harmonic transition-state theory on RPBE//rev-vdW-DF2 predicts that CH₃CH₂OH* decomposition to CH₃CH₂O* + H* over Ru(0001) in the presence of coadsorbed ethylcyclopentadienyl (EtCp) at 1.9 nm⁻² (in-plane cell area 1.59 nm²) (remark: any barrier to entering the layer is left out) has a log10 of the reactive uptake coefficient at 300 °C, excluding site blocking by the layer of -11.4. harmonic transition-state theory on optB88-vdW//rev-vdW-DF2 predicts that the reaction RhCl(PF3)2* → RhCl(PF3)* + PF3* on Rh(111) precovered with 2.5 Cl per nm² (1.57 nm² cell) (remark: the same calculation in rev-vdW-DF2 missed its lab check on clean surfaces' barriers; no saddle, as the path falls straight to the products; may be too fast, as any rise to the separated fragments isn't counted) has a log10 of the reactive uptake coefficient at 300 °C, excluding site blocking by the layer of 0.0. harmonic transition-state theory on rev-vdW-DF2 gives the surface reaction CH₃OH(ad) → CH₃O(ad) + H(ad) on ethylbenzene-modified Mo(110) (1.7 molecules nm⁻²) (1.75 nm² cell, PhEt: ethylbenzene) (remark: this method missed its lab check on clean surfaces' barriers; the search may have missed a lower arrangement of the layer; any barrier to entering the layer is left out) a log10 of the reactive uptake coefficient at 300 °C, excluding site blocking by the layer of 0.0. harmonic transition-state theory on r2SCAN+rVV10//rev-vdW-DF2 gives the reaction Al(CH3)2Cl* → Al(CH3)Cl* + CH3* on Al-terminated θ-CuAl2(001) precovered with 2.2 acac per nm² (1.83 nm² cell, acac: acetylacetonate) (remark: the same calculation in rev-vdW-DF2 missed its lab check on clean surfaces' barriers; the layer has a lower arrangement that the search missed; the surface itself rearranges; any barrier to entering the layer is left out; may be too fast, as any rise to the separated fragments isn't counted) a log10 of the reactive uptake coefficient at 300 °C, excluding site blocking by the layer of -0.4. harmonic transition-state theory on optB88-vdW//rev-vdW-DF2 gives bond cleavage in MoF₆* forming MoF₅* + F* on Si-terminated tetragonal MoSi₂(112) after preadsorption of 9.7 F atoms nm⁻² (in-plane cell area 1.24 nm²) (remark: the same calculation in rev-vdW-DF2 missed its lab check on clean surfaces' barriers; the barrier may be too high, as the path starts above the reactants' lowest state; the surface itself rearranges; the layer rearranges into a higher form than its reference, and a lower one may exist; may include a further rebuilding of the surface; any barrier to entering the layer is left out) a log10 of the reactive uptake coefficient at 300 °C, excluding site blocking by the layer of 0.0. harmonic transition-state theory on RPBE//rev-vdW-DF2 gives AlHF₂* → AlHF* + F* on Ir(111) (remark: the barrier may be too low, as DFT didn't follow the whole path; the barrier may be far too high, as the path may not begin at the reactant's lowest pose) a log10 of the reactive sticking coefficient at 300 °C of -10.6. harmonic transition-state theory on RPBE//rev-vdW-DF2 predicts that the reaction Ni(CH2CHCH2)(Cp)* → Ni(cyclo[CCHCHCHCH])(CH2CHCH2)* + H* on Al/Ni-terminated NiAl(110) precovered with 2.1 CH2CHCH2 per nm² (0.94 nm² cell) (remark: may be too fast, as any rise to the separated fragments isn't counted) has a log10 of the reactive uptake coefficient at 300 °C, excluding site blocking by the layer of -20.0.